DFT results

formula & symmetry & functional & computed band gap [eV] \\
\hline
beta-NaS & P63/mmc & PBE0@PBE & 3.08 \\
monoclinic ordered Ba0.2Sr0.6Ca0.2Te & Cm, #8 & HSE & 2.25 \\
tetragonal PtNaPO4 & I4/mcm, #140 & HSE & 4.12 \\
ScInN2 & I41/amd & vdW-DF-cx & 1.45 \\